PBEsol predicts that a Mo dopant on a Ta site (MoTa) (12-fold site) in Ta3B4 in Immm (1 in 15) has a DOS within ~0.4 eV of EF of 0.285 states/eV per atom.
r²SCAN+SOC predicts that a Pb dopant on a Ga site (PbGa) in GaNi4Zr in F-43m (1 in 4) has a DOS within ~0.4 eV of EF of 0.812 states/eV per atom.
HSE06 gives a neutral Ni vacancy (VNi) in NiAsS (nickel arsenic sulfide) in P213 (24-atom cell) a DOS within ~0.4 eV of EF of 0.304 states/eV per atom.
EV93 gives a neutral Hf vacancy (VHf) (site 1 of 3) in Mo2NbHf3N6 in R3 (48-atom cell) a DOS within ~0.4 eV of EF of 0.370 states/eV per atom.
LDA gives a Zn dopant on a Ni site (ZnNi) (site 5 of 6) in Sn4Ni15Sb in P4/mmm (3.33% Zn) (remark: doubtful: the average over energy may be far from the value at the Fermi level itself, and can even change the other way) a DOS within ~0.4 eV of EF of 0.625 states/eV per atom.
PBEsol predicts that Al3ZnCu4 in Pmma has a DOS within ~0.4 eV of EF of 0.209 states/eV per atom.
r2SCAN gives a neutral Se interstitial in PtNi5Se8 in I-4m2 (28-atom cell) a DOS within ~0.4 eV of EF of 0.610 states/eV per atom.
PBEsol gives CuNi2Ti in Pmmn a DOS within ~0.4 eV of EF of 0.561 states/eV per atom.
HSE06 gives neutral interstitial Se (Se_{i}) in PtSc6Se2 in P-62m (27-atom cell) a DOS within ~0.4 eV of EF of 0.545 states/eV per atom.
r2SCAN gives a neutral Pd vacancy (VPd) in Zn5Pd4Sr2 in Fmmm (33-atom cell) a DOS within ~0.4 eV of EF of 0.357 states/eV per atom.
r2SCAN predicts that a neutral Mg vacancy (VMg) (site 1 of 3) in Ir4ZrMg3 in P4/mmm (32-atom cell) has a DOS within ~0.4 eV of EF of 0.454 states/eV per atom.
r2SCAN gives Ir2RhGa6 in P-3m1 a DOS within ~0.4 eV of EF of 0.401 states/eV per atom.
PBEsol gives a neutral Ta-on-Nb antisite defect (TaNb) in ordered Ta0.5Nb0.5Ge2 in C2/m (48-atom cell) a DOS within ~0.4 eV of EF of 0.301 states/eV per atom.
GAM gives a Mn dopant on a Fe site (MnFe) (site 2 of 4) in SnFe8Hf3 in Cm (1 in 24) a DOS within ~0.4 eV of EF of 0.643 states/eV per atom, a degree of spin polarisation around EF of -18.87 %, a total magnetization of the cell of 47.46 μB and a max. atomic spin moment ms of 2.352 μB.
optPBE-vdW predicts that a neutral S-on-vanadium antisite defect (S_{V}) in V2WTaS8 in P-6m2 (36-atom cell) has a DOS within ~0.4 eV of EF of 0.405 states/eV per atom, a degree of spin polarisation around EF of -5.66 %, a total magnetization of the cell of 4.32 μB and a max. atomic spin moment ms of 0.863 μB.
vdW-DF-C09 predicts that Ga2Au in I4/mmm (under -1% of biaxial strain in the (001) plane) has a DOS within ~0.4 eV of EF of 0.285 states/eV per atom.
PBEsol predicts that a neutral Mo-on-Pt antisite defect (MoPt) in PtMo2Nb in P42/mmc (32-atom cell) has a DOS within ~0.4 eV of EF of 1.019 states/eV per atom.
r²SCAN+rVV10 gives Al6Mn in Cmcm a DOS within ~0.4 eV of EF of 0.308 states/eV per atom.
r²SCAN+SOC gives a neutral Pd vacancy (VPd) (site 2 of 2) in Cu3Pd4Pt in Pmma (32-atom cell) a DOS within ~0.4 eV of EF of 0.870 states/eV per atom.
r2SCAN predicts that a neutral Ba vacancy (VBa) (next to 8 Ba) in CaBa5 in P4/mmm (24-atom cell) has a DOS within ~0.4 eV of EF of 1.543 states/eV per atom.
r2SCAN gives a neutral Ga vacancy (VGa) in GaAg2BaGe in P4/nmm (30-atom cell) a DOS within ~0.4 eV of EF of 0.543 states/eV per atom.
rVV10 gives Sn3Te4 in R-3m a DOS within ~0.4 eV of EF of 0.569 states/eV per atom.
rev-vdW-DF2 gives D022 tantalum trialuminide a DOS within ~0.4 eV of EF of 0.183 states/eV per atom.
r2SCAN predicts that a Mo dopant on a vanadium site (Mo_{V}) (site 2 of 3) in V5Ba5O14 in P-3m1 (1 in 5) has a DOS within ~0.4 eV of EF of 0.306 states/eV per atom, a degree of spin polarisation around EF of 91.38 %, a total magnetization of the cell of 6 μB and a max. atomic spin moment ms of 1.813 μB.
PBEsol predicts that ZrHf5C3N3 in P3m1 has a DOS within ~0.4 eV of EF of 0.222 states/eV per atom.
mTASK gives Sc5Si3 in P63/mcm a DOS within ~0.4 eV of EF of 0.475 states/eV per atom.
PBEsol predicts that a neutral Ti vacancy (VTi) in Ni5TiAs in P4/mmm (28-atom cell) has a DOS within ~0.4 eV of EF of 0.398 states/eV per atom.
BEEF-vdW gives a Pt dopant on a Ni site (PtNi) (site 3 of 4) in Ni7Pd in P4/mmm (7.14% Pt) a DOS within ~0.4 eV of EF of 1.441 states/eV per atom, a degree of spin polarisation around EF of -64.68 %, a total magnetization of the cell of 9.067 μB and a max. atomic spin moment ms of 0.690 μB.
LDA predicts that Hf2NbGe2 in P4/mbm has a DOS within ~0.4 eV of EF of 0.503 states/eV per atom.
PBEsol predicts that Hf2Zr16Zn3N3 in P1 (close pair) has a DOS within ~0.4 eV of EF of 0.847 states/eV per atom and a pair binding energy (negative = bound) of -0.028 eV.
r2SCAN gives ordered Si0.5Sn0.375Ge0.125 in P-43m a DOS within ~0.4 eV of EF of 0.019 states/eV per atom.
r2SCAN predicts that Co substituting for Ru in Nb6RuAu in Pm-3 (1 in 4) has a DOS within ~0.4 eV of EF of 0.842 states/eV per atom.